First-principles data

[r²SCAN] RbMgZnBO3Br2 (space group R3): V/N = 23.8 Å³ per atom
[r²SCAN] Sc2B (space group R-3m), on the lattice of Y2B: DOS within ~0.2 eV of EF = 0.974 states/eV per atom, ⟨vF⟩ = 2.158 10⁵ m/s
[r²SCAN+SOC] YV2Ga2 (space group I4/mmm), at 10 GPa: V/N = 16.2 Å³ per atom
[HSE06+D3] Sr2Ca2IBr7 (space group Cm): V/N = 37.4 Å³ per atom